DFT results

| crystal | space group | case | functional | remark | isotropic ⁶⁹Ga hyperfine coupling a [MHz] | axial ⁶⁹Ga hyperfine coupling b (A∥ = a + 2b) [MHz] |
|---|---|---|---|---|---|---|
| wurtzite GaN | P63mc | vacancy of Ga next to a vacancy of N, charge +3, spin 3/2, about Cs symmetry, nucleus: Ga with 4 N at 1.93 to 1.94 Å, 1.93 Å from the atom with the most spin | PBEsol on HSE06 geometries | a state with opposed spins is lower; the ground state is unsure; the isotropic part lacks core polarization | -31.9 | -0.61 |